Calculated properties

| crystal | system | method | remark | result |
|---|---|---|---|---|
| amorphous HfO2 surface with OH at an areal density of 6.7 nm⁻² | surface Hf atom (bonded to 5 O, and to O of the adsorbate; 2.4 Å below the adsorbate-free surface's top heavy atom) beside reacted HCHO (turned into CH3O2 (with OH from the slab, on Hf)), adsorbed at a surface density of 0.84 × 10¹⁴ per cm² | PBEsol ΔSCF on r2SCAN+rVV10 geometries | its lab check passed, but had no case like this; one small patch, and a learned potential made the glass; its calibration, in a metal, may not carry over; other products may be lower; less sure for a transition metal in a compound | core-level Hf 4f7/2 binding energy (from the vacuum level of the adsorbate-free surface, calibrated to one measured line) 20.53 eV |
| SiO2 (amorphous, dried, strained and exposed Si, free OH: 1.4/nm²) | Hf atom (in Cl3Hf; bonded to 3 Cl, and to O of the surface) of reacted HfCl4 (split into Cl3Hf (on O) and Cl (on Si)), adsorbed at a surface density of 0.69 × 10¹⁴ per cm² | PBEsol ΔSCF on r2SCAN+rVV10 geometries | its lab check passed, but had no case like this; one small patch, and a learned potential made the glass; the surface is metastable, as it has a lower form; its calibration, in a metal, may not carry over; other products may be lower; less sure for a transition metal in a compound | core-level Hf 4f7/2 binding energy (from the vacuum level of the adsorbate-free surface, calibrated to one measured line) 22.99 eV |
| Ge(100)-(2×1) slab with one OH at the same end of every dimer in a row and one H at the opposite end | Hf atom (in C6H18HfN3; bonded to 3 N, and to O of the surface) of the adsorbed product of the step O-H* + Hf(NMe2)4 → O-Hf(NMe2)3* + HNMe2, adsorbed at a surface density of 0.78 × 10¹⁴ per cm² | PBEsol ΔSCF on r2SCAN+rVV10 geometries | its lab check passed, but had no case like this; its calibration, in a metal, may not carry over; the product may have lower forms; less sure for a transition metal in a compound | core-level Hf 4f7/2 binding energy (from the vacuum level of the adsorbate-free surface, calibrated to one measured line) 19.60 eV |
| β-Si3N4(0001) slab terminated by 6.0 NH2 and 6.0 NH per square nanometer of surface | Hf atom (in H6HfN3; bonded to 3 N, and to 2 N of the surface) of the adsorbed product of the step N-Hf(NH2)2(NEtMe)* + NH3 → N-Hf(NH2)3* + HNEtMe (earlier: Hf(NEtMe)4 binds at N-H and loses NEtMe as HNEtMe, then NH3 replaces the grafted group's NEtMe with NH2, releasing HNEtMe (twice)), adsorbed at a surface density of 0.67 × 10¹⁴ per cm² | r2SCAN ΔSCF on r2SCAN+rVV10 geometries | its lab check passed, but had no case like this; its calibration, in a metal, may not carry over; the product may have lower forms; less sure for a transition metal in a compound | core-level Hf 4f7/2 binding energy (from the vacuum level of the adsorbate-free surface, calibrated to one measured line) 19.49 eV |
| bare Cu(111) | Hf atom (bonded to 3 N and 5 C) of intact adsorbed HfCp(NMe2)3, coverage 0.67 per nm² | PBEsol ΔSCF on r2SCAN+rVV10 geometries | its lab check passed, but had no case like this; its calibration, in a metal, may not carry over; less sure for a transition metal in a compound | core-level Hf 4f7/2 binding energy (from the Fermi level, calibrated to one measured line) 15.89 eV |